Q: What does DFT-PBEsol give for the (10-10) surface of Mn5Ni (space group P-62m) (14.8 Å film) (remark: doubtful)?
A: The work function φ is 3.85 eV.

Q: What does r2SCAN+SOC give for an Ag2Au5(001) slab (space group C2/c) (t_film = 3.7 Å)?
A: The work function φ is 4.68 eV.

Q: What does DFT-PBEsol give for the (10-10) surface of MgLaIr2Ge2 (space group P-3m1) (7.5 Å film)?
A: The work function φ is 4.65 eV.

Q: What does DFT-r2SCAN give for the (111) surface of CuSn2 (space group Fm-3m) (18.5 Å film)?
A: The work function φ is 4.31 eV.

Task: estimate the DFT-HSE06 result for Pb substituting for Sb (3-fold site) in a sheet of Sc2Sb2Se3Te3 (12.5% Pb) (remark: doubtful).
Answer: work function φ 5.22 eV

Q: What does HISS give for the (010) surface of Fe2Pt2Pd5 (space group C2/m) (5.7 Å film) (remark: doubtful: the cells may be in different spin or electronic states, so their differences needn't come from the stated change)?
A: The work function φ is 4.89 eV.

Q: What does vdW-DF3-opt1 give for a Cu3La2Si(10-10) slab (space group P6_3/mmc) (t_film = 14.3 Å)?
A: The work function φ is 2.78 eV.

Q: What does DFT-HSE06 give for a Ba2FN2(010) slab (space group C2/c) (t_film = 6.2 Å) (remark: doubtful: this k-mesh is coarse for a metal)?
A: The work function φ is 1.65 eV.

Task: estimate the DFT-HSE06 result for a Ru2SiTi(110) slab (space group Fm-3m) (t_film = 18.9 Å).
Answer: work function φ 4.25 eV

Q: What does DFT-r2SCAN give for an AlC2Nb4Si(11-20) slab (space group P-6m2) (t_film = 4.7 Å)?
A: The work function φ is 3.85 eV.

Task: estimate the r2SCAN+D4 result for the (100) surface of InBi3Te4 (space group I4/mmm) (16.0 Å film).
Answer: work function φ 3.92 eV

Q: What does DFT-PBEsol give for a La2Mg5Y(110) slab (space group I4/mmm) (t_film = 5.2 Å)?
A: The work function φ is 3.42 eV.

Task: estimate the r2SCAN+rVV10 result for a GeNbNi(010) slab (space group Pnma) (t_film = 3.7 Å).
Answer: work function φ 4.49 eV

Q: What does BEEF-vdW give for a RhSn2(101) slab (space group I4/mcm) (t_film = 8.5 Å)?
A: The work function φ is 4.55 eV.

Q: What does DFT-PBEsol give for the (001) surface of CrRh2 (space group I41/amd) (22.6 Å film)?
A: The work function φ is 4.95 eV.

Q: What does r2SCAN+SOC give for a Br6Rb2W(111) slab (space group Fm-3m) (t_film = 11.9 Å)?
A: The work function φ is 4.32 eV.